DFT results

- gaseous C2F5CH=CH2, name: 3,3,4,4,4-pentafluoro-1-butene: ωB97M-V//ωB97X-D3(BJ) vertical IP 11.24 eV, adiabatic ionization potential 10.82 eV
- thermal ALD cycle W(CH₃)₆ → purge → SiH₃CH₃ → purge for WSi₂ on Si-terminated WSi₂(112) of the tetragonal phase, doses: 10 Pa for 2 s then 100 Pa for 10 s, with 5 s purges: a mean-field microkinetic model on rev-vdW-DF2 (worse than guessing on published processes) (remark: this model missed its lab check; growth from the precursor alone may be false; the model has no sink for the precursor's carbon, so any that stays limits growth; saturation is unsure, as dense layers rebuild the surface; no growth of WSi2, with solid WC favoured; that may be false, as this functional puts deposition too far uphill) net areal density of Si atoms added per cycle at 100 °C 0.00 atoms/nm², net areal density of W atoms added per cycle at 100 °C 0.00 atoms/nm²
- Hf₀.₅Zr₀.₅O₂ (Pbcn, SG 60) with titanium at 3.12% of cation sites, fully relaxed Zr₁₆Hf₁₅TiO₆₄ supercell, one special quasi-random structure: HSE06 on r²SCAN+rVV10 geometries (remark: not checked against measurements) ΔE relative to the polar Pca2_1 phase 10.0 meV per formula unit
- gas-phase dissociative ionization e⁻ + SiF3(OPh) → SiF3 + OPh⁺ + 2 e⁻: B2GP-PLYP-D3(BJ)//ωB97X-D3(BJ) (remark: not checked against measurements) thermodynamic threshold (T = 0 K) 13.11 eV
- antipolar orthorhombic (Pbca) ZrO2 with Y on 6.25% of the cation sites and Nb on 6.25% of the cation sites, stress-free, one quasi-random Zr28Y2Nb2O64 cell: LDA (remark: not checked against measurements) ΔE relative to the polar Pca2_1 phase -12.6 meV per formula unit
- C (Fd-3m), interstitial Al: G0W0@r²SCAN + r²SCAN relaxation energies (remark: a lower state may be missing; an unsure finite-size correction; the host's gap may be too narrow; not converged with the cell's size; not checked against measurements) (2+/3+) level relative to the valence band maximum 1.05 eV, (+/2+) level relative to the valence band maximum 1.80 eV
- wurtzite aluminium nitride, B_Al–O_N, minimum-energy configuration at every charge state: DD-r²SCAN (remark: not checked against measurements) (0/+) level relative to the valence band maximum 5.25 eV, pressure coefficient of the energy separation from the VBM up to the (+1/0) level 10 meV/GPa, pressure coefficient of the (+1/0) transition level relative to the conduction band, as depth below the CBM 34 meV/GPa
- the gas-phase dissociative electron attachment e⁻ + MoCpH2 → MoCpH + H⁻: ωB97M-V//ωB97X-D3(BJ) (remark: not checked against measurements; a ground state's spin is unsure) thermodynamic threshold (T = 0 K) 2.05 eV
- gas-phase EI fragmentation pathway ZnCl₂(OH₂) + e⁻ → [ZnCl₂]⁺ + H₂O + 2e⁻: ωB97M-V//ωB97X-D3(BJ) (remark: not checked against measurements) thermodynamic threshold (T = 0 K) 12.28 eV
- clean Mo(110) surface, reaction MoCl5 → MoCl4* + Cl* at a full inhibitor layer of 3-hexyne (bound by hexyne → C6H9* + ½ H2; 3.3 per nm²), surface cell area 1.54 nm², p = 10 Pa: transition-state theory on rev-vdW-DF2//r²SCAN+rVV10 (remark: not checked against measurements; each molecule is taken to wait as the bound ion; from a constrained structure, not a true saddle; the adsorbed precursor is ionized, so this holds only at about one per cell; the top may be a constrained point on the way into the layer; with estimated vibrations) activation energy of the reaction from the adsorbed state, from the local Arrhenius slope at 400 °C 0.62 eV, log10 of the rate constant from the adsorbed state in s⁻¹ at 400 °C 7.5, lg(r_f / s⁻¹) per site, reverse reaction excluded, T = 400 °C 3.3
- interstitial H near the interface of amorphous Al2O3 on amorphous In3GaZn2O8, 0.5 Å into the amorphous In3GaZn2O8 from interface 1, bonded to 1 O at charge +1, bonded to 1 In + 1 Zn at charge -1: r²SCAN (remark: one site in one model; a metastable level in HSE06; the glass itself may hold the carrier; the same calculation in HSE06 missed its lab check) ε(0/-1) − E_VBM, a-In₃GaZn₂O₈ 0.63 eV
- monoclinic P21/c Hf₀.₅Zr₀.₅O₂ co-doped with Gd (3.12%) and Ta (3.12%) on the cation sublattice, fully relaxed Hf₁₅Zr₁₅GdTaO₆₄ supercell, one special quasi-random structure: HSE06 on r²SCAN+rVV10 geometries (remark: not checked against measurements) ΔE relative to the polar Pca2_1 phase -60.0 meV per formula unit
- adsorbed CH₃C(CH₃)OH on Ni(111): rev-vdW-DF2 net atoms-in-molecules (AIM) charge of the adsorbate -0.12 e, ΔΦ (after minus before adsorption) at one adsorbate per 0.85 nm² -0.88 eV, highest harmonic wavenumber of the adsorbate 3497 cm^-1
- germanium-I, Oᵢ–Oᵢ, at the measured lattice, charge 0, atom: Ge with 2 O at 1.79 Å and 2 Ge at 2.40 Å, 1.8 Å from the defect: r²SCAN ground-state Bader charge of Ge 1.06 e, Ge Bader charge variation ΔQ with respect to the perfect lattice 1.06 e
- alpha-quartz silicon(IV) oxide, Ag_Si, charge 0, spin 1/2, about C2 symmetry, nucleus: O with 1 Si at 1.65 Å and 1 Ag at 2.05 Å, with the most spin, mean of 2 alike: HSE (remark: HSE06, which gave the structure, may spread the hole too far) isotropic hyperfine interaction with the oxygen-17 nucleus -8.55 MHz, uniaxial hyperfine constant b of the oxygen-17 nucleus (A∥ = a + 2b) -76.8 MHz, ¹⁷O NQCC -11.6 MHz, EFG asymmetry parameter η 0.57, Voronoi spin population of the atom 0.466 electrons, s-projected spin magnetization within the atom's PAW sphere 0.005 electrons
- copper (Fm3̄m, no. 225), under [111] uniaxial tensile stress: r²SCAN frequency of the softest non-translational phonon mode in a small supercell under 10% tensile strain (negative values denote imaginary modes) 2.08 THz